Calculated properties

Calculations on Ra2Mg4Se5S (C2) with PBEsol yield an average high-frequency dielectric constant of 5.868 and a n∞ (orientational average) of 2.422.
With TPSSh, we obtain for SnZn3Se2STe (Cm) a theoretical band gap of 1.46 eV.
Calculations on V3Nb3Pt2 (R32) with BLYP yield a theoretical band gap of 0.00 eV.
With r2SCAN, we obtain for Ta8MnMo (P-1) (pressurized to 7.5 GPa) a D(E) averaged from about 0.2 eV below to about 0.2 eV above EF of 0.851 states/eV per atom.
With r2SCAN+D3(BJ), we obtain for HfZrPt2S8 (C2/m) a highest Gamma-point phonon wavenumber of the calculated cell of 353.4 cm⁻¹ and a mixing energy relative to HfPtS4 and ZrPtS4 in the P-3m1 structure of 0.179 meV atom⁻¹.
With r2SCAN, we obtain for Li2TlSbO4 (I-42m) a static dielectric constant ε0 of 12.4.
With PBEsol, we obtain for ordered Si0.5Ge0.5O2 (P1) ((100) in-plane biaxial strain of -0.5%) (remark: without LO-TO splitting) an ω_max(Γ) of 1088 cm⁻¹.
Calculations on Ti2TaCu3 (Pmmm) with HSE06 (remark: doubtful: it relaxed to a cell whose proportions differ from the given one's by over 8%) yield a D(E) averaged from about 0.2 eV below to about 0.2 eV above EF of 0.684 states/eV per atom.
Calculations on ordered In0.25Ga0.75Sb (Amm2) with PBEsol yield a Hill shear modulus of 25.93 GPa, a polycrystalline Young's modulus (Hill) of 66.02 GPa, a Poisson's ratio νH in the Hill approximation of 0.273, a theoretical Vickers hardness (Hv, empirical model) of 3.915 GPa, a polycrystalline longitudinal sound velocity of 3.852 km s⁻¹ and an isotropic aggregate VS of 2.152 km s⁻¹.
Calculations on CGe8Si3 (P3m1) with LDA yield a mean atomic volume of 19.7 Å³ per atom.
With LDA, we obtain for CaSiAs2 (I-42d) a ΔHf of -0.58 eV/atom.
With PBEsol, we obtain for Ba4CaTe5 (R-3m) a mean atomic volume of 39.5 Å³ per atom.